Calculated properties

When Sc,Cl-codoped polar orthorhombic ZrO₂ (Pca2₁) with Sc on 6.25% of cation sites and Cl on 3.12% of anion sites (unstressed, one Zr₃₀Sc₂O₆₂Cl₂ SQS, uniform polarization inversion, polar → tetragonal → reversed polar) is calculated with HSE06 on r2SCAN+rVV10 geometries, the theoretical band gap (at the transition state) is 5.36 eV.

When the polar Pca2₁ phase of Hf₀.₇₅Zr₀.₂₅O₂ with 6.25 cat.% Ga and compensating vacancies on 1.56% of O sites (unstressed, one Hf₂₃Zr₇Ga₂O₆₃ SQS, uniform polarization inversion, polar → tetragonal → reversed polar) is calculated with HSE06 on r2SCAN+rVV10 geometries (remark: the tetragonal structure is distorted), the theoretical band gap (at the transition state) is 5.31 eV.

When a bilayer of WSiGeN4 (N-Ge-N-W-N-Si-N from the bottom) on MoSi2N4 in AbBcBbA BcCaCcB stacking (site order bottom to top, uppercase = anion, coherently strained layers) is calculated with HSE06 on r2SCAN+rVV10 geometries (remark: not checked against measurements), the theoretical band gap is 2.11 eV.

We ran HSE06 on r2SCAN+rVV10 geometries on wurtzite AlN with Be on 25% of the cation sites and Ge on 25% of the cation sites (stress-free, one quasi-random Al24Be12Ge12N48 cell, lowest unconstrained path found for polarization reversal in 48 formula units) and found that its theoretical band gap (at the transition state) is 3.57 eV.

We ran HSE06 on r2SCAN+rVV10 geometries on wurtzite-structure GaN containing 4.17 at.% beryllium and 4.17 at.% hafnium relative to total cations (stress-free, one Ga₄₄Be₂Hf₂N₄₈ SQS, most favourable unconstrained ferroelectric reversal path identified in a cell of 48 f.u.) and found that its theoretical band gap (at the transition state) is 3.12 eV.

We ran HSE06 on r2SCAN+rVV10 geometries on La/Nb co-substituted Pca2₁ ZrO₂ (La on 6.25% of cation sites, Nb on 6.25% of cation sites) ((001)-oriented film at +2% biaxial strain, single Zr₂₈La₂Nb₂O₆₄ special quasirandom structure, lowest unconstrained polarization-switching path found for 32 formula units) and found that its theoretical band gap (at the transition state) is 4.91 eV.

We ran HSE06 on r2SCAN+rVV10 geometries on a monolayer of In₂Se₂Te adopting the α-In₂Se₃ structure, layer sequence Te–In–Se–In–Se from top to bottom (relaxed from a polar start, tetrahedral metal below and octahedral metal above) (remark: not checked against measurements; another form is lower than the polar one) and found that its theoretical band gap is 0.42 eV.

We ran LDA on tetragonal (P42/nmc) Hf0.5Zr0.5O2 with Ho on 18.8% of the cation sites and compensating vacancies on 4.69% of the O sites (stress-free, one quasi-random Hf13Zr13Ho6O61 cell) (remark: not checked against measurements; the tetragonal cell is distorted, and is tetragonal only on average; nearer to cubic than to tetragonal; 4f levels left out) and found that its theoretical band gap (counting any defect levels) is 3.87 eV.